Formula & System & Theory & Remark & Result \\
\hline
surface-bound OH on the mixed Al/Rh-terminated (110) plane of RhAl & 1.01 nm² cell & rev-vdW-DF2 & - & Φ at 1.0 adsorbates per nm² 4.54 eV; Bader net charge per adsorbed species (mean) at 1.0/nm² -0.85 e; Φ at 4.0 adsorbates per nm² 3.39 eV; Bader net charge per adsorbed species (mean) at 4.0/nm² -0.86 e \\
amorphous InGaZnO4 of low density (5.53 g/cm³) & O atom (bonded to 3 In and 1 Ga at 1.96 to 2.23 Å), defect-free, quenched sample 8 & r2SCAN meta-GGA & such values missed their lab check; a learned potential made the glass & ¹⁷O quadrupole coupling C_Q (eQV_zz/h) -1.85 MHz; asymmetry parameter η of the electric field gradient tensor 0.27 \\
a bilayer of α-In2Se3 (fourfold side down) on α-In2Se3 (fourfold side up) in AcBbA BcCaB stacking & sites lettered from the bottom, anions in capitals, doped by two symmetric gates, carriers at 300 K, atoms held fixed & rev-vdW-DF2 & not checked against measurements & fractional carrier population of layer 1 from the bottom at an n-type doping of 0.3×10¹³ cm⁻² 0.48; fractional carrier population of layer 2 from the bottom at an n-type doping of 0.3×10¹³ cm⁻² 0.52; fractional carrier population of layer 1 from the bottom at an n-type doping of 1×10¹³ cm⁻² 0.49; fractional carrier population of layer 2 from the bottom at an n-type doping of 1×10¹³ cm⁻² 0.51; fractional carrier population of layer 1 from the bottom at an n-type doping of 3×10¹³ cm⁻² 0.49; fractional carrier population of layer 2 from the bottom at an n-type doping of 3×10¹³ cm⁻² 0.51 \\
non-crystalline Ga-Zn oxide of metal composition Ga:Zn = 1:5 & Zn atom (neighbours O at 1.90, 1.92 and 1.94 Å; nearest metal Zn at 2.91 Å; 2.26 Å from the defect) at an O vacancy (charge +2; the missing O was bonded to 1 Ga and 3 Zn; nearest metals Zn at 2.3 Å, Zn at 2.4 Å, Ga at 2.7 Å, Zn at 2.7 Å and Zn at 3.2 Å) & LAK ΔSCF on r2SCAN geometries & not checked against measurements; a learned potential made the glass; without the cell's charged background, about 0.2 eV higher per unit of positive charge & Zn 2p core-level shift (CLS) from the mean Zn binding energy in the pristine film 1.27 eV \\
gas-phase reaction AsH2(NEt2) → AsH3 + EtN=CHMe & - & r2SCAN-D4//PBE0-D3(BJ) & not checked against measurements & single-step enthalpy barrier at 298 K 299.9 kJ mol⁻¹ \\
Mn adatom on freestanding h-BN monolayer with a B vacancy, biaxially stretched by 2% & - & RPBE on r2SCAN+rVV10 geometries & not checked against measurements & permeation barrier across the sheet, referenced to the landing site 0.56 eV \\
amorphous Si3N4 with 4.3 NH2 and 4.3 NH per nm² & C atom (bonded to 3 H and N; one of 8 alike) of intact adsorbed Mo(NMe2)4, coverage 0.86 per nm² & PBEsol ΔSCF on r2SCAN+rVV10 geometries & its lab check passed, but had no case like this; one small patch, and a learned potential made the glass; the surface is metastable, as it has a lower form; partly dissociated, with a bond stretched by over 18%; a bond of the surface opens & C 1s BE (vs. E$_{vac}$ of the adsorbate-free surface, one-point calibration to experiment) 289.85 eV \\
gas-phase DEA channel Te(SH)$_2$ + e⁻ → Te(SH) + SH⁻ & - & ωB97M-V//ωB97X-D3(BJ) & not checked against measurements & thermodynamic threshold (T = 0 K) -0.12 eV \\
fluorinated In$_2$O$_3$(111) surface of the bixbyite phase at a F coverage of 3.4 nm⁻² & reaction InH2* + F* → In vacancy + InH2F(g) at a top In atom (originally bonded to 3 O and 3 F), 1.78 nm² cell & r2SCAN+rVV10 & not checked against measurements; a state may be metastable & etch product desorption energy 3.89 eV \\
Al(Me-amd)Cl* + Cl* formation from Al(Me-amd)Cl$_2$* on the Al/Co-terminated (110) facet of CoAl & Me-amd: N,N'-dimethylacetamidinate & optB88-vdW//rev-vdW-DF2 & this method puts whole depositions too far uphill & ΔE$_r$ (each adsorbed species calculated separately) -0.15 eV \\
clean Si0.5Ge0.5(001)-2×1 & band of the Si-H stretch of SiH bonded to two Cl and Si (one mode per cell) at the reacting site after the step SiH2Cl2(g) → SiHCl2* + H* (at the two atoms of one dimer (bare Si and bare Si)), 2.5 nm² cell & r2SCAN+rVV10 & the product may have lower forms & mean length of the bonds involved in the stretch 1.481 angstrom; bond-parallel Cartesian force constant k$_∥$ between the two bonded atoms 17.1 eV/Å² \\
amorphous In-Ga oxide (In:Ga = 1:5) & O vacancy holding one H (charge 0; as H on metal; the missing O was bonded to 3 Ga; nearest metals Ga at 1.7 Å, Ga at 1.9 Å, Ga at 2.2 Å, In at 3.1 Å and Ga at 3.4 Å) & LAK on r2SCAN geometries & not checked against measurements; a learned potential made the glass; this form is never the stable one in HSE06 & rms width of the whole ESR spectrum from In, Ga and H hyperfine coupling 676.6 mT; standard deviation of the complete electron paramagnetic resonance line shape from hyperfine coupling to all indium, gallium and hydrogen nuclei but the single largest contributor 9.8 mT; effective fraction of the ~180-atom cell over which the spin is delocalised (participation ratio) 0.028 \\
zinc blende AlN with Lu on 8.33% of the cation sites & stress-free, one quasi-random Al44Lu4N48 cell & r2SCAN+rVV10 & not checked against measurements & a-axis length 4.426 angstrom \\
the reaction SiH2F* → SiH2* + F* on Si-terminated NiSi2(111) & - & rev-vdW-DF2 & this method missed its lab check & E$_{TS}$ − E$_{IS}$, with the adsorbed reactant as initial state 0.77 eV \\
amorphous In-Ga-Zn oxide (In:Ga:Zn = 3:1:1) & O atom (bonded to 3 In; 2.94 Å from the defect) at interstitial H (charge +1; as a hydroxyl; nearest metals In at 2.6 Å, In at 2.6 Å, In at 3.0 Å, Ga at 3.2 Å and In at 3.8 Å) & r2SCAN meta-GGA & not checked against measurements; a learned potential made the glass; without the cell's charged background, about 0.2 eV higher per unit of positive charge; with the core hole its sign may differ & initial-state ΔBE(O 1s) vs. the O mean in the defect-free film -0.38 eV; initial-state contribution to the O 1s binding energy shift, referenced to the same atom with no defect present 0.06 eV \\
amorphous In-Ga oxide (In:Ga = 1:1) & O atom (neighbours Ga at 1.92 Å (which has 5 O), In at 2.12 Å (5 O), In at 2.21 Å (6 O), In at 2.44 Å (4 O); 2.79 Å from the defect) at an O vacancy (charge +1; the missing O was bonded to 2 In and 1 Ga; nearest metals In at 2.1 Å, In at 2.3 Å, Ga at 3.3 Å, In at 3.4 Å and In at 3.6 Å) & HSE06 on r2SCAN geometries & not checked against measurements; a learned potential made the glass; it may ionize in a larger cell; this form is never the stable one in HSE06 & isotropic component of the ¹⁷O hyperfine tensor -155 MHz; oxygen-17 principal hyperfine parameter A of smallest magnitude -145 MHz; intermediate-magnitude principal value of the ¹⁷O hyperfine tensor -147 MHz; ¹⁷O hyperfine principal value (largest in magnitude) -172 MHz \\
gas-phase dissociation Ti(NEtMe)4 → Ti(NEtMe)3 + NEtMe & - & PBE0-D3(BJ)//ωB97X-D3(BJ) & not checked against measurements & 0 K bond dissociation energy 3.25 eV \\
gas-phase reaction AuCl(CO) → AuCl + CO & - & a collision-limit estimate on PBE0-D3(BJ) & not checked against measurements & log10 of the upper-bound first-order rate constant (s⁻¹) in the high-pressure limit at 200 °C -7.6; log10 of the upper-bound first-order rate constant (s⁻¹) in the high-pressure limit at 300 °C -3.2; log10 of the upper-bound first-order rate constant (s⁻¹) in the high-pressure limit at 400 °C -0.1 \\
gaseous Ir(NH3)⁺ & triplet, cation of: ammineiridium & PBE0-D3(BJ)//ωB97X-D3(BJ) & the singlet is spin-contaminated, so the true gap is probably about twice this & E(singlet) − E(triplet) 0.24 eV \\
removal of one neutral hydrogen atom from gaseous InH$_3$⁻ to leave InH$_2$⁻ & - & ωB97M-V//ωB97X-D3(BJ) & not checked against measurements & energy change on dissociation at 0 K 2.21 eV \\
clean Cu(111) surface & reaction MoCp2H2 → MoH(C5H5)2* + H* (MoCp2H2 = bis(cyclopentadienyl)dihydridomolybdenum), 0.88 nm² cell, gas at 10 Pa & transition-state theory on rev-vdW-DF2//r2SCAN+rVV10 & this method missed its lab check on sticking probabilities; assumes that the H is carried off & log10 of the site-normalized net reaction rate in s⁻¹ at 150 °C, with competing channels neglected 4.2; log10 of the site-normalized net reaction rate in s⁻¹ at 250 °C, with competing channels neglected 4.1; log10 of the site-normalized net reaction rate in s⁻¹ at 350 °C, with competing channels neglected 3.9; log10 of the site-normalized net reaction rate in s⁻¹ at 450 °C, with competing channels neglected 3.5 \\
gaseous InMe3(CO) & name: carbonyltrimethylindium & binary-encounter-Bethe (BEB) theory on Hartree-Fock orbitals with an ωB97M-V threshold & not checked against measurements & maximum total ionisation cross section by electron impact 16.1 Å²; electron kinetic energy at the ionisation cross-section peak (E$_{peak}$) 76 eV \\
Σ9 (221)[1-10] symmetric tilt grain boundary in diamond-cubic Si & - & r2SCAN meta-GGA & - & nearest-neighbour Si–Si distance 2.31 angstrom \\
vitreous Al$_2$SiO$_5$ & one H2 molecule, at one cell's bottleneck, in a ring of 3 Al, 3 Si and 6 O atoms, centred 1.74 Å from the nearest atom of the undisturbed glass, closest contact H to O 2.06 Å & transition-state theory on r2SCAN+rVV10 & not checked against measurements; a learned potential made the glass; uncertain by an order of magnitude or more; a real film may be far more permeable & log10 of that cell's dilute-gas permeability in mol/(m s Pa) at 25 °C -29.9; log10 of that cell's dilute-gas permeability in mol/(m s Pa) at 200 °C -23.8; log10 of that cell's dilute-gas permeability in mol/(m s Pa) at 400 °C -20.7; log10 of that cell's dilute-gas permeability in mol/(m s Pa) at 900 °C -17.5 \\
*AlH(CH$_3$)$_2$Br → *AlH(CH$_3$)$_2$ + *Br on Al$_3$Ti(110) (Al-terminated) & - & RPBE//rev-vdW-DF2 & this method puts whole depositions too far uphill & ΔE$_r$ (each adsorbed species calculated separately) -0.13 eV \\
bixbyite yttrium sesquioxide & La replacing Y, on the 8a site with 6 O neighbours at a mean 2.28 Å & DD-RSH-CAM & less sure for a partly filled d or f shell; a charge may not be stable; the carriers may be the host's own; the host's gap may be too wide & (1-/2-) defect level above the top of the valence band 6.92 eV; (1-/2-) defect level below the bottom of the conduction band 0.16 eV \\
polar orthorhombic ZrO$_2$ containing Ge on 6.25% of cation sites and uncompensated V_O on 3.12% of O sites & stress-free, one quasi-random Zr30Ge2O62 cell, single domain, axis 1 the long one and 3 along the polarization as counted from fluorite & DFT (PBEsol) & not checked against measurements & elastic constant C$_{44}$ 74 GPa; elastic constant C$_{55}$ 71 GPa; elastic constant C$_{66}$ 95 GPa \\
amorphous SiO$_2$ surface with an OH density of 4.1 nm⁻² & reaction O-H* + Ru(chd)(CO)3 → O-Ru(CO)3(chd·H)* (Ru(chd)(CO)3 = tricarbonyl(1,3-cyclohexadiene)ruthenium) at a full inhibitor layer of acetic acid (bound by AcOH + OH* → C2H3O2* + H2O; 3.4 per nm²), less one molecule per cell,, 1.45 nm² cell, gas at 10 Pa & transition-state theory on optB88-vdW//r2SCAN+rVV10 & not checked against measurements; an unconfirmed saddle; one patch of a glass that a learned potential made; the product can fall back, so it assumes a further step that takes 1 s; the slab has a lower form; with estimated vibrations & log10 of the site-normalized net reaction rate in s⁻¹ at 150 °C, with competing channels neglected -12.5; log10 of the site-normalized net reaction rate in s⁻¹ at 250 °C, with competing channels neglected -13.1; log10 of the site-normalized net reaction rate in s⁻¹ at 350 °C, with competing channels neglected -13.5 \\
gas-phase ion-pair formation e⁻ + Rh(allyl)3 → Rh(allyl)2⁺ + allyl⁻ + e⁻ & - & ωB97M-V//ωB97X-D3(BJ) & not checked against measurements & thermodynamic threshold (T = 0 K) 7.83 eV \\
amorphous In-Ga-Zn oxide (In:Ga:Zn = 1:2:1) & Ga atom (bonded to 4 O; 3.39 Å from the defect) at an O vacancy (charge +2; the missing O was bonded to 2 Ga and 1 Zn; nearest metals Zn at 2.1 Å, Ga at 2.7 Å, Ga at 2.9 Å, Ga at 3.3 Å and Ga at 3.3 Å) & LAK on r2SCAN geometries & such values missed their lab check; a learned potential made the glass; includes a lasting rearrangement of the glass & quadrupole interaction constant C_Q of the ⁷¹Ga nucleus 24.0 MHz \\
gas-phase dissociative electron attachment e⁻ + AlMe2(nPr) → AlMe(nPr) + CH3⁻ & - & CCSD(T)//ωB97X-D3(BJ) & not checked against measurements & thermodynamic threshold (T = 0 K) 3.50 eV \\
Sb interstitial in hydrogenated amorphous silicon carbonitride (a-SiCN:H, 39 at.% H) & charge +1, Fermi level at mid-gap, mean over cells' lowest sites & HSE06 on r2SCAN geometries & not checked against measurements; the glass is a bond-switching model; the glass settled further in some cells & solution energy with a gas-phase Sb atom as reference -0.22 eV \\